Calculated properties

At the DLPNO-CCSD(T)/CBS//B3LYP-D4 plus ωB97M-V/SMD solvation with no outer waters and a literature proton hydration energy level, the aqueous equilibrium [Zn(C2H3O2)(H2O)5]⁺ ⇌ [Zn(C2H3O2)(OH)(H2O)3] + H2O + H⁺ (ligand, in any protonation state: acetate) (remark: the same calculation in ωB97M-V/SMD missed its lab check; the method's mean absolute error on like measurements is 4.4 log units) shows a pKa (25 °C) of 8.4.
According to ωB97M-V/C-PCM//B3LYP-D4 with no outer waters and a literature proton hydration energy, CH₂O₂(aq) ⇌ H⁺(aq) + CHO₂⁻(aq) (ligand, in any protonation state: formate) (remark: the same calculation in ωB97M-V/SMD missed its lab check) has a pKa (25 °C) of 6.8.
At the DLPNO-CCSD(T)/CBS//B3LYP-D4 plus ωB97M-V/SMD solvation with no outer waters and a literature proton hydration energy level, the aqueous equilibrium [WO2(OH)(H2O)3]⁺ ⇌ [WO2(OH)2(H2O)2] + H⁺ (remark: the same calculation in ωB97M-V/SMD missed its lab check; the method's mean absolute error on like measurements is 4.4 log units) shows a pKa (25 °C) of -4.2.
At the LC-ωPBE-D3(BJ)/SMD//B3LYP-D4 with no outer waters and a literature proton hydration energy level, the aqueous equilibrium [RuF5(H2O)]²⁻ ⇌ [RuF5(OH)]³⁻ + H⁺ (remark: the same calculation in ωB97M-V/SMD missed its lab check; the method's mean absolute error on like measurements is 4.1 log units) shows a pKa (25 °C) of 16.0.
According to r²SCAN-D4/SMD//B3LYP-D4 with no outer waters and a literature proton hydration energy, the acid dissociation [MoO₂(C₃H₂O₄)(OH)(H₂O)]⁻ ⇌ [MoO₃(C₃H₂O₄)(H₂O)]²⁻ + H⁺ in aqueous solution (ligand, in any protonation state: malonate) (remark: the same calculation in ωB97M-V/SMD missed its lab check; the method's mean absolute error on like measurements is 4.0 log units) has a pKa (25 °C) of 6.2.
At the PBE0-D3(BJ)/SMD//B3LYP-D4 with no outer waters and a literature proton hydration energy level, the aqueous equilibrium [Sn(H2PO4)(H2O)4]⁺ ⇌ [Sn(HPO4)(H2O)3] + H2O + H⁺ (ligand, in any protonation state: phosphate) (remark: the same calculation in ωB97M-V/SMD missed its lab check; the method's mean absolute error on like measurements is 4.1 log units) shows a pKa (25 °C) of 0.6.
At the r²SCAN-D4/SMD//B3LYP-D4 with no outer waters and a literature proton hydration energy level, the deprotonation of C₅H₁₂NO₂S⁺ to C₅H₁₁NO₂S and H⁺ in aqueous solution (ligand, in any protonation state: L-methioninate) (remark: the same calculation in ωB97M-V/SMD missed its lab check; the method's mean absolute error on like measurements is 3.4 log units) shows a pKa (25 °C) of 2.0.
According to DLPNO-CCSD(T)/CBS//B3LYP-D4 plus ωB97M-V/SMD solvation with no outer waters and a literature proton hydration energy, the aqueous equilibrium [GaCl3(H2O)] ⇌ [GaCl3(OH)]⁻ + H⁺ (remark: the same calculation in ωB97M-V/SMD missed its lab check; the method's mean absolute error on like measurements is 4.4 log units) has a pKa (25 °C) of -2.0.
At the r²SCAN-D4/SMD//B3LYP-D4 with 12 explicit outer waters level, the reaction [Sr(OH)(H₂O)₇]⁺(aq) ⇌ [Sr(OH)₂(H₂O)₆](aq) + H⁺(aq) (remark: the same calculation in ωB97M-V/SMD missed its lab check; the method's mean absolute error on like measurements is 2.6 log units) shows a pKa (25 °C) of 10.6.
At the ωB97M-V/SMD//B3LYP-D4 with 12 explicit outer waters plus a DLPNO-CCSD(T) correction found without them level, the acid dissociation [WO₂F₃(H₂O)]⁻ ⇌ [WO₂F₃(OH)]²⁻ + H⁺ in aqueous solution (remark: the same calculation in ωB97M-V/SMD missed its lab check; the method's mean absolute error on like measurements is 1.9 log units) shows a pKa (25 °C) of 7.4.
At the LC-ωPBE-D3(BJ)/SMD//B3LYP-D4 with no outer waters and a literature proton hydration energy level, the acid dissociation [Ga(OH)₂(H₂O)₄]⁺(aq) ⇌ [Ga(OH)₃(H₂O)₂](aq) + H₂O + H⁺(aq) (remark: the same calculation in ωB97M-V/SMD missed its lab check; the method's mean absolute error on like measurements is 4.1 log units) shows a pKa (25 °C) of 1.0.
According to ωB97M-V/SMD//B3LYP-D4 with no outer waters and a literature proton hydration energy, the aqueous equilibrium [WO2F(OH)2(H2O)]⁻ ⇌ [WO3F(OH)]²⁻ + H2O + H⁺ (remark: this method missed its lab check; the method's mean absolute error on like measurements is 4.1 log units) has a pKa (25 °C) of 9.3 and a Δ_rG° at 25 °C of 53.2 kJ/mol.